Simulation summary

Task: estimate the an optimally tuned hybrid (PBE-based) result for K₂CuAuCl₆ (P2₁/c).
Answer: tuned short-range exact-exchange admixture 29.7 % and mean-square spread of the Wannier orbital chosen for optimal tuning 2.65 Å²

Q: What does DFT-r2SCAN give for Ni2Ga5 (R-3m) (no spin)?
A: The E_form is -0.2 eV atom⁻¹.

Q: What does DFT-HSE06 give for Fe₂Cr₃O₈ (C2/m)?
A: The average volume per atom is 11 Å^3/atom.

Task: estimate the DFT-r2SCAN result for Hf₂VN₃ (C2/m).
Answer: calculated band-gap energy 0.0 eV